According to hybrid DFT (HSE06), MoSi2C3 [P3m1] has an elastic constant C33 of 500.1 GPa, an elastic constant C44 of 111.0 GPa, a Poisson's ratio (Hill) of 0.248, a longitudinal wave speed c_L in a polycrystal of 9.493 km s⁻¹, a transverse sound velocity v_t of the polycrystalline aggregate of 5.498 km s⁻¹ and a θ_D^el of 815.4 K.

According to SevenNet-0 (machine-learned potential), VTaC [P21/m] (remark: without LO-TO splitting) has a top zone-centre optical mode of 611 cm⁻¹.

Experimentally, unstrained ZnS (phase not stated) has a static permittivity of 8.32 (298 K, eps11, clamped, at 10 kHz). At the DFT (r2SCAN) level, ZnS [P3m1] (+5.4% shear strain between [0001] and [1-100]) shows an ε(0) of 8.5.

At the hybrid DFT (HSE06) level, YCo2Sn [Fm-3m] shows a computed VBM–CBM gap of 0.00 eV.